Crystal & System & Method & Remark & Impurity segregation energy with respect to a substitutional lattice site in bulk RuAl (negative if bound) [eV] \\
\hline
substitutional P on the Ru site at the Σ3 (112)[1-10] symmetric tilt grain boundary of CsCl-type RuAl & on the most open Ru site of the GB, 1 solute/0.87 nm² & r²SCAN & not checked against measurements; the host has moments that may be an artifact & -0.30 \\